First-principles data

wurtzite GaN, Mn-for-Ga substitution complexed with a Si-for-Ga substitution, charge 0, spin 5/2, about Cs symmetry, nucleus: Ga with 4 N at 1.91 to 1.97 Å, 3.19 Å from the atom with the most spin, mean of 2 alike
functional: DD-PBE0 on HSE06 geometries
e²qQ/h for ⁶⁹Ga: -11.0 MHz
spin density integrated over the atom's Voronoi cell: 0.008 electrons